Calculated properties

monoclinic AgGa5Zn in No. 15 | r²SCAN | plasma frequency: 6.03 eV | rms Fermi velocity: 8.66 ×10⁵ m/s | resistivity times mean free path: 12.7 ×10⁻¹⁶ Ω m² | lowest plasma frequency: 5.86 eV | highest plasma frequency: 6.22 eV | resistivity times mean free path along best axis: 11.9 ×10⁻¹⁶ Ω m²
rhombohedral Fe4V3Zn in No. 166 | r²SCAN | field gradient Vzz (Zn): 0.48 ×10²¹ V/m² | field gradient's asymmetry (Zn): 0.00 | quadrupole coupling size (Zn): 1.41 MHz | highest NQR line (Zn): 0.422 MHz
CaCo2Ga9 in P6/mmm | r²SCAN | quadrupole coupling size (Co): 19.5 MHz | highest NQR line (Co): 4.17 MHz
trigonal CaO6TeTi in No. 163 | r²SCAN | elastic constant (C11): 254 GPa | elastic constant (C12): 123 GPa | elastic constant (C13): 58.1 GPa | elastic constant (C33): 119 GPa | elastic constant (C44): 46.2 GPa | elastic constant (C15): 14.9 GPa
MgZn2-type Tc2Tm | r²SCAN | states at the Fermi level per eV per atom of its element (Tm 5d): 0.48 | states at the Fermi level per eV per atom of its element (Tc 4d): 1.28
orthorhombic Pd5Se in No. 65 | r²SCAN | states at the Fermi level: 0.75 per eV per atom
monoclinic AuRbScTe3 in No. 11 | r²SCAN+rVV10 | electrons per atom (filled shells, Te 5s): 1.8 | band centre from the Fermi level (filled shells, Te 5s): -10.69 eV | electrons per atom (filled shells, Te 5p): 4.6 | band centre from the Fermi level (filled shells, Te 5p): -2.04 eV
tetragonal Au6BiZn in No. 123 | r²SCAN | electrons per atom (filled shells, Bi 6p): 3.4 | band centre from the Fermi level (filled shells, Bi 6p): -3.85 eV
ScIrCuIn in F-43m | r²SCAN | wavelength (dip in reflectance): 500 nm | reflectance (dip in reflectance): 40 %
Ba3Pd4Ag2 in C2/m | r²SCAN | interband ε2 (3 eV): 8.7 | interband ε2 (5 eV): 5.0
SnTa3Te6 in P63/mcm | r²SCAN+rVV10 | absorption of a small sphere in water (400 to 700 nm): 9.5 μm²/μm³ | absorption of a small sphere in water (700 to 1350 nm): 2.1 μm²/μm³
monoclinic CNaO3Tl in No. 12 | r²SCAN shifted to the HSE06 gap | refractive index at long wavelengths: 1.92 | electronic permittivity: 3.69 | refractive index at 589 nm: 1.99 | birefringence at long wavelengths: 0.314 | birefringence at 589 nm: 0.380 | Abbe number: 17
orthorhombic Mn4Si4Ti3 in No. 71 | r²SCAN | energy of formation: -0.5 eV per atom
monoclinic C6H6ClNO2S in No. 9 | r²SCAN+rVV10 | mean Bader basin volume (C): 10.8 Å³ | mean Bader basin volume (H): 5.2 Å³ | mean Bader basin volume (O): 17.1 Å³ | mean Bader basin volume (N): 17.2 Å³ | mean Bader basin volume (S): 5.5 Å³ | mean Bader basin volume (Cl): 30.3 Å³
cubic Ni6SnY12 in No. 204 | r²SCAN | log moment slope with log volume: 3.57 | hydrostatic bulk modulus: 60.5 GPa
Ca3Al2(SeO3)6 in R-3c | r²SCAN | electron mass (in the ab plane): 1.4 m_e | electron mass (along c): 3.0 m_e
rhombohedral B2O6Sr2V in No. 166 | HSE06 | calculated band gap: 3.0 eV
CsHIF7 in P-1 | HSE06 | calculated band gap: 6.4 eV
TiV2N in P4/nmm | r²SCAN | states at the Fermi level: 0.62 per eV per atom
monoclinic BiMo2S2 in No. 11 | r²SCAN | elastic constant (C11): 117 GPa | elastic constant (C12): 48.3 GPa | elastic constant (C13): 44.1 GPa | elastic constant (C22): 177 GPa | elastic constant (C23): 38.7 GPa | elastic constant (C33): 136 GPa
monoclinic Pd8SSb2 in No. 12 | r²SCAN | absorption of a small sphere in water (400 to 700 nm): 19 μm²/μm³ | absorption of a small sphere in water (700 to 1350 nm): 5.9 μm²/μm³
ZnTc2O8 in P-3m1 | r²SCAN+rVV10 | volume: 15 Å³ per atom
orthorhombic Cd3O4Tl in No. 31 | r²SCAN | mean Bader basin volume (Tl): 22.2 Å³ | mean Bader basin volume (Cd): 18.2 Å³ | mean Bader basin volume (O): 14.7 Å³
monoclinic Al2AuPd8 in No. 12 | r²SCAN | reflectance (450 nm): 55 % | reflectance (550 nm): 60 % | reflectance (633 nm): 64 % | reflectance (650 nm): 64 %
monoclinic CH4NaO7P2Sm in No. 14 | r²SCAN+rVV10 | distance to the next valence band: 0.00 eV
Sr2Mg12Ag7 in P-6 | r²SCAN | resistivity times mean free path along worst axis: 19.3 ×10⁻¹⁶ Ω m²
hexagonal Mn3RuSc2 in No. 194 | r²SCAN | net moment: 0.0 μB per atom
trigonal BaO2Zn in No. 152 | r²SCAN | electrons per atom (filled shells, Ba 5p): 5.9 | band centre from the valence band top (filled shells, Ba 5p): -10.97 eV | electrons per atom (filled shells, Zn 3d): 9.9 | band centre from the valence band top (filled shells, Zn 3d): -4.74 eV | electrons per atom (filled shells, O 2p): 5.4 | band centre from the valence band top (filled shells, O 2p): -1.74 eV
BaLaRh2N2 in P-4m2 | r²SCAN | resistivity times mean free path along worst axis: 165 ×10⁻¹⁶ Ω m²
trigonal CGaMoTa in No. 164 | r²SCAN | states at the Fermi level: 0.43 per eV per atom
monoclinic SiZnZr2 in No. 11 | r²SCAN | elastic constant (C46): 21.3 GPa
C15H13Cl4N3Zn in Imm2 | r²SCAN+rVV10 | energy of formation: -0.2 eV per atom